DFT results

Si-terminated tetragonal MoSi2(112) with one Mo atom 5.0 Å below the surface replaced by S, off-site relaxation of S
functional: RPBE on rescaled rev-vdW-DF2 geometries
remark: the same calculation in rev-vdW-DF2 missed its lab check on pure metals
substitution energy (S taken from gaseous H2S minus H2, Mo returned to solid Mo): 5.13 eV